r2SCAN run on intermetallic Ca2Pd17 (R-3m) finished: states at the Fermi level = 1.14 per eV per atom
HSE06 run on calcium zinc fluoride Ca2Zn7F18 (P-1) finished: computed band gap = 6.68 eV
r²SCAN+rVV10 run on cadmium iridium chloride CdIrCl6 (C2) (remark: elastically unstable) finished: density = 4.41 g/cm³
r2SCAN run on intermetallic Sc3Ag2Zn9 (Immm) finished: absorption of a small sphere in water (400 to 700 nm) = 20 μm²/μm³, absorption of a small sphere in water (700 to 1350 nm) = 4.2 μm²/μm³